Zr2Si (space group I4/mcm, No. 140), Si_Zr–V_Zr defect complex | r2SCAN meta-GGA (remark: this method missed its lab check on diffusion in compounds; its lowest form is Si vacancy plus 2 × Si on Zr's site; a lower path may exist; uses lower magnetic states in which it wasn't relaxed) | activation energy for migration within the ab plane 2.12 eV | activation energy for diffusion in the basal plane (formation + migration), stoichiometric crystal at 300 °C 7.83 eV | activation energy for basal migration, measured from the lowest-lying metastable configuration on the path 2.01 eV | migration barrier along c 1.59 eV | Q∥c (formation plus migration), stoichiometric crystal at 300 °C 7.30 eV | migration barrier along the c axis relative to the lowest metastable state on the path 1.48 eV
HfN (space group Fm-3m, No. 225), Zn interstitial migration | RPBE on r2SCAN geometries (remark: not checked against measurements) | 3D migration barrier 2.75 eV | solution energy at the highest saddle point, relative to bulk Zn 10.66 eV | energy cost of the true interstitial over the most stable form, where it replaces a host atom on its site 1.84 eV | interstitial migration energy Em along a path that never takes a substitutional site 0.91 eV